Calculated properties

Q: What does TPSS give for LaAlSeS (Pm)?
A: The mean electron mass is 0.38 m_e.

Q: What does HSE06 hybrid DFT give for Be2Si2P3Bi (C2)?
A: The mean electron mass is 0.23 m_e.

Q: What does DFT-LDA give for KNaLiAsS4 (I-4)?
A: The mean electron mass is 0.78 m_e.

Task: estimate the r²SCAN+D3(BJ) result for BaGaTaO5 (C2/c).
Answer: mean electron mass 0.72 m_e

Q: What does DFT (PBEsol) give for Rb2Na2SeTe (P4mm)?
A: The mean electron mass is 0.22 m_e.

Q: What does DFT-LDA give for SrMg2PAs (I4mm)?
A: The mean electron mass is 0.25 m_e.

Q: What does DFT (PBEsol) give for K4Li4Te3Se (Pm)?
A: The mean electron mass is 0.25 m_e.

Task: estimate the r2SCAN meta-GGA result for Ba2PtSe (P4/mmm) (remark: doubtful: two programs disagree under PBEsol).
Answer: mean electron mass 0.33 m_e